Calculated properties

Calculations on an Al adatom on Zn(0001) with r2SCAN+rVV10 yield a nearest-neighbor Zn distance at the lowest-energy site of 2.63 Å, a vertical adatom height in the most favourable adsorption site, referenced to the clean surface's outermost atom of 2.07 Å, a net Bader charge at the lowest-energy adsorption site of 0.42 e and an unsigned Hirshfeld spin moment of the adatom in its ground-state adsorption site of 0.00 μB.